Computed values

- a-SiO2 surface model carrying 1.4 free OH per square nanometre, one impact of a neutral 5 eV F atom, normal incidence, impact parameters 0.34 Å to O (0.6 Å deep) and 1.46 Å to Si (1.2 Å deep), slab at 0 K, depth measured from the topmost host atom, positive inward: r2SCAN molecular dynamics (remark: the total energy wasn't well conserved; one trajectory, not a mean; a learned potential made the glass) instantaneous projectile kinetic energy (t = 1.3 fs) 5.07 eV, instantaneous projectile kinetic energy (t = 10 fs) 5.26 eV, instantaneous projectile kinetic energy (t = 18.7 fs) 4.34 eV, instantaneous projectile kinetic energy (t = 24.5 fs) 1.27 eV, instantaneous projectile kinetic energy (t = 41.7 fs) 0.47 eV, instantaneous projectile kinetic energy (t = 59.7 fs) 0.97 eV
- amorphous multicomponent oxide with In, Ga and Zn cations in a mole ratio of 2:1:3, O atom (bonded to 1 In and 2 Zn; 3.26 Å from the defect) at an O vacancy holding one H (charge +1; as H on metal; the missing O was bonded to 1 Ga and 2 Zn; nearest metals Ga at 1.8 Å, Zn at 1.9 Å, Zn at 2.1 Å, Zn at 2.9 Å and Ga at 3.3 Å): r2SCAN (remark: such values missed their lab check; a learned potential made the glass) oxygen-17 quadrupolar coupling C_Q 5.68 MHz, quadrupolar asymmetry 0.62
- rutile tin dioxide in P4_2/mnm, No. 136, osmium replacing tin, spin state with total moment 2 μB for defect charge +2 and 3 μB for defect charge +1, metastable form of the defect at charge +2: DD-r2SCAN mass-weighted lattice relaxation ΔQ between the +2 and +1 charge states 1.62 amu^½ Å, maximum atomic displacement between charge states +2 and +1 0.09 Å
- reaction H2* → 2 H* on Si-terminated MnP-type RhSi(011) (axes b < a < c) precovered with 8.8 Cl per nm², 1.58 nm² surface supercell: RPBE//rev-vdW-DF2 (remark: the reactant is unbound in this method, so this means little) energy barrier for the surface reaction from the adsorbed initial state 0.10 eV
- hydroxyl-terminated MgO(111) slab (13.1 bridging OH/nm²) that has adsorbed 1.1 HCl/nm², surface unit cell of 0.92 nm²: r2SCAN+rVV10 mean Bader charge (added Cl held by hydrogen bonds alone) -0.78 e
- B3-type GaN with cation-site occupancies of 12.5% Zn and 12.5% Ge, stress-free, Ga36Zn6Ge6N48 SQS supercell, one configuration: HSE06 on r2SCAN+rVV10 geometries (remark: this method missed its lab check) calculated band-gap energy (counting any defect levels) 2.5 eV
- cubic ordered AlSb0.75As0.25 in P-43m, No. 215, lithium interstitial, atomically ordered alloy: r2SCAN+rVV10 with HSE06 band edges + a hydrogenic model with r2SCAN's band mass (remark: a lower state may be missing; spin-orbit coupling matters here, and is left out) E(+/0) - E_VBM 1.40 eV, E_CBM - E(+/0) 0.02 eV
- cubic titanium carbide in Fm-3m, No. 225, antimony interstitial: r2SCAN (remark: not checked against measurements; it pushes an atom of C off its site) solution energy of Sb relative to bulk Sb 9.60 eV
- gas-phase ligand exchange via proton transfer Co(CH2CHCH2)(CO)3 + (CH3)3CNH2 → Co((CH3)3CNH)(CO)3 + CH3CHCH2: ωB97M-V//ωB97X-D3(BJ) (remark: this method missed its lab check on transition metals' reaction enthalpies; a ground state's spin is unsure) ΔH_r(T = 298 K) 51.0 kJ mol⁻¹, ΔG of reaction at 100 °C and 1 bar 34.7 kJ mol⁻¹, ΔG of reaction at 200 °C and 1 bar 31.3 kJ mol⁻¹, ΔG of reaction at 300 °C and 1 bar 28.0 kJ mol⁻¹, ΔG of reaction at 400 °C and 1 bar 24.8 kJ mol⁻¹
- Pt in Fm-3m, Be on Pt's site at the top of the slip by 1/6[11-2] on (111): RPBE on r2SCAN geometries (remark: not checked against measurements) E_seg at the site nearest the fault plane, negative for binding 0.066 eV, E_seg at the most stable site near the fault, negative for binding -0.031 eV
- amorphous multicomponent oxide with In, Ga and Zn cations in a mole ratio of 3:1:1, O atom (bonded to 1 Ga and 2 Zn; 3.18 Å from the defect) at an O vacancy with one H 2.2 Å away (charge -1; as H on metal; the missing O was bonded to 2 In and 1 Zn; the metals nearest to the vacant site are In at 1.6 Å, Zn at 1.7 Å, In at 2.4 Å, Ga at 3.3 Å and In at 3.5 Å): r2SCAN (remark: not checked against measurements; a learned potential made the glass; it may ionize in a larger cell; metals trap two of the electrons, and in HSE06 such forms are almost never as stable as charge +1; without the cell's charged background, about 0.2 eV higher per unit of positive charge; with the core hole its sign may differ) O 1s BE shift (initial state only) vs. mean O BE of the defect-free film -0.24 eV, initial-state O 1s core-level binding energy shift relative to the same atom in the defect-free structure -0.13 eV
- F_O in amorphous Ga-Zn oxide (Ga:Zn = 1:1), on a threefold-coordinated O site with Ga neighbors at 1.85, 1.86 and 1.87 Å in the pristine host: HISS (remark: a learned potential made the glass; not checked against measurements; one site in one model; the ion has left its site, so it's more like an interstitial near a neutral vacancy; includes a lasting rearrangement of the glass) E_CBM - E(+/-) 0.11 eV
- monoclinic IGZO in P2/m, No. 10, technetium replacing gallium, Ga and Zn ordered in rows, charge +1, spin 3/2, about Cs symmetry, nucleus: O with 1 Tc at 1.89 Å and 2 Zn at 2.02 Å, 1.89 Å from the atom with the most spin: DD-PBE0 on HSE06 geometries ¹⁷O Fermi contact term -2.69 MHz, ¹⁷O dipolar hyperfine coupling T (A∥ = a_iso + 2T) 5.84 MHz, ¹⁷O quadrupole coupling constant -5.36 MHz, N↑ − N↓ in the atom's Voronoi cell 0.137 electrons
- H-saturated Si(100)-2×1 (two H per dimer, one on each Si), reaction Si-H* + AlMeCl2 → Si-AlCl2* + CH4 (ligand exchange on a hydrogen-ended surface), 1.18 nm² surface cell: r2SCAN+rVV10 zero-point energy correction to the activation barrier from the adsorbed state -0.03 eV, vibrational zero-point contribution to the saddle-point energy relative to the reactants at infinite separation -0.02 eV, zero-point correction to the adsorption energy of the unreacted molecule 0.02 eV, zero-point vibrational energy (ZPVE) correction to the energy of reaction, from separated reactants to separated products 0.07 eV
- pristine Mo(110) slab, band of the bend of CH bonded to two C and Mo (mixed with the bend of CH bonded to two C and two Mo; the 2nd highest in wavenumber of 6 such; one mode per cell) at the reacting site after the step aniline → NHPh* + H* (aniline dissociates at a bond to H), 1.1 nm² supercell: rev-vdW-DF2 (remark: such values missed their lab check in r2SCAN+rVV10; the product may have lower forms) harmonic frequency 1228 1/cm
- InP (110) surface, bare before adsorption, with 4.1 × 10¹⁴ O atoms/cm² adsorbed, reaction O(g) → O(surface), surface unit cell of 1.47 nm²: RPBE//r2SCAN+rVV10 (remark: r2SCAN+rVV10 missed its lab check on metals; a rebuilt layer, which a real surface needn't reach) avg. reaction energy, zero to current coverage -5.47 eV
- GeSe2 in the amorphous state, reaction Ge-Se + HCl → Ge-Cl + H-Se of one molecule with one Ge-Se bond, a single typical 2.36 Å bond between the attacked Ge (bound to 4 Se) and the leaving Se (bound to 2 Ge, bond angle 102°): r2SCAN+rVV10 (remark: a learned potential made the glass) zero-point correction ΔE_ZPE for the intact molecule adjacent to the bond before reaction (vs. isolated molecule and pristine glass) 0.04 eV, ZPE of the transition state minus that of the free gas and the empty glass -0.02 eV, zero-point energy correction to the reaction energy (relative to the free gas and the empty glass) 0.05 eV
- cubic AlSc in Pm-3m, No. 221, isolated [111] wire in vacuum, 0.58 nm in diameter,, 8 atoms per unit cell, composition Al4Sc4: r2SCAN (remark: this method missed its lab check on elements' work functions; partly reconstructed from the ideal cut; magnetic here, unlike the bulk, perhaps spuriously) work function 3.04 eV
- pristine (111) facet of Rh, ordered monolayer of the thiol C11H25NS (R-SH → RS* + ½ H2, R = 11-aminoundecyl), molecules packed at 4.02 per nm², 1 to a cell: rev-vdW-DF2 (remark: this kind of calculation missed its lab check) d_SAM (top uncoated-surface atom to top adsorbate atom, excl. H) 12.3 Å
- Al substitution for Hf at the (100) twin boundary in m-HfO2, charge state -1, one solute atom per 1.10 nm²: PBEsol (remark: not checked against measurements; no finite-size charge correction) minimum segregation energy over all sites, relative to a substitutional site in bulk HfO2 (negative if bound) -0.04 eV
- α-germanium, substitutional silicon impurity adjacent to the oxygen interstitial, at the measured lattice, charge 0, Cs symmetry, local vibrational mode: the highest of 4, shared by the defect's O and Si: r2SCAN proportion of the vibrational mode's kinetic energy localised on the oxygen of the defect 0.78, proportion of the vibrational mode's kinetic energy localised on the silicon of the defect 0.21, displacement angle θ relative to ⟨111⟩ (defect O) 5 °
- rock salt AlN with Be on 8.33% of the cation sites and Ge on 8.33% of the cation sites, stress-free, one quasi-random Al40Be4Ge4N48 cell: PBEsol (remark: the same calculation in r2SCAN+rVV10 missed its lab check) ΔE relative to wurtzite 296.8 meV per formula unit
- α-gallium nitride, iron interstitial, spin magnetic moments of 5 and 4 μB in charge states +3 and +2, respectively: HISS (remark: this method missed its lab check) E(3+/2+) - E_VBM 0.18 eV, E_CBM - E(3+/2+) 3.88 eV
- Si-terminated IrSi(011) with F at the transition state for inward diffusion, axes b < a < c, 1.3 F atoms/nm², between its most stable site on the surface and that up to 2.15 Å deep: rev-vdW-DF2 (remark: the saddle leads to a state with a displaced host atom) F height above the topmost atoms of the clean surface -1.01 Å, minimum F–Si interatomic distance 1.81 Å, minimum F–Ir interatomic distance 2.15 Å, partial charge on F from Bader analysis -0.81 e
- a-GaZnO (Ga:Zn = 5:1), O atom (bonded to 3 Ga; 2.39 Å from the defect) at interstitial H (charge +1; as a hydroxyl; nearest metals Ga at 2.4 Å, Ga at 2.5 Å, Ga at 2.9 Å, Ga at 3.0 Å and Ga at 3.0 Å): r2SCAN (remark: such values missed their lab check; a learned potential made the glass) oxygen-17 quadrupolar coupling C_Q -3.76 MHz, quadrupolar asymmetry 0.65
- tetragonal P42/nmc ZrO2 with Ti substituting 12.5% of the cations, epitaxially strained to the (001) plane of the polar phase at +2% biaxial strain, in its own lowest-energy orientation, single Zr28Ti4O64 SQS: LDA (remark: the same calculation in r2SCAN+rVV10 missed its lab check; the tetragonal cell is distorted, and is tetragonal only on average) ΔE vs. polar Pca21 film -0.9 meV per formula unit
- Sb_5 cluster adsorbed on Ir(111), most stable three-dimensional or standing geometry: r2SCAN+rVV10 minimum Sb–Sb distance within the cluster 2.74 Å, d_min to surface Ir 2.58 Å, Bader net charge on the supported cluster (positive = electron-deficient) 1.89 e, net Hirshfeld spin moment of the cluster 0.0 Bohr magnetons, adhesion energy relative to the free cluster frozen in its supported geometry (positive = bound) 14.12 eV
- cubic hafnium carbide in Fm-3m, No. 225, Mn_i diffusion: RPBE on r2SCAN geometries (remark: not checked against measurements) 3D migration barrier 1.21 eV, formation energy of the highest transition state for Mn migration, referenced to bulk Mn 7.46 eV
- the aqueous oxidation of the Si-Ge bond of Si(GeH3)(OH)2-GeH3 (a cluster model of SiGe) by HO2⁻, no further explicit waters, etchant at 1 mol/L, multistep oxidation: DLPNO-CCSD(T)/CBS//B3LYP-D4 plus ωB97M-V/SMD solvation (remark: this method missed its lab check; with so few waters the barrier may be far off; ωB97M-V's barriers for Ge and SiGe are far above those from measured etch rates) activation free energy at 25 °C (largest rise from the reactants or any earlier minimum) 36.4 kJ mol⁻¹, log10 of the per-bond transition state theory rate in s⁻¹ at 25 °C in 1 M etchant 6.4
- 5-atom Mg cluster on H-terminated Ru(0001), H in fcc sites at full monolayer coverage, most stable structure located, not reacted with the substrate: RPBE (remark: the same calculation in r2SCAN+rVV10 missed its lab check) E_b/n relative to isolated adatoms (positive = attractive) 0.25 eV, detachment energy of one atom to an isolated adatom 0.36 eV, ΔE per atom relative to bulk metal 0.19 eV, E_b = (E_slab + n E_atom − E_cluster/slab)/n 1.15 eV, binding energy relative to separate adsorbed clusters of 3 and 2 atoms (positive if bound) 0.13 eV
- aqueous cleavage of the Si-Sb bond of SiF3-SbH2 (a cluster model of antimony-doped silicon) by F⁻, 3 added explicit waters, c(etchant) = 1 mol/L, along the associative path: LC-ωPBE-D3(BJ)/SMD//B3LYP-D4 (remark: this method missed its lab check; rough, as its top isn't a saddle) activation free energy at 25 °C (largest rise from the reactants or any earlier minimum) 38.4 kJ mol⁻¹, log10 of the per-bond transition state theory rate in s⁻¹ at 25 °C in 1 M etchant 6.1
- bimolecular oxidative-addition reaction between IrH(PF3)3(g) and SiH2Cl2(g) producing IrH(SiH2Cl)Cl(PF3)3(g): PW6B95-D3(BJ)//ωB97X-D3(BJ) (remark: the same calculation in ωB97M-V missed its lab check on transition metals' reaction enthalpies; the path may end in a higher isomer of the product) ΔH_r(T = 298 K) -61.7 kJ mol⁻¹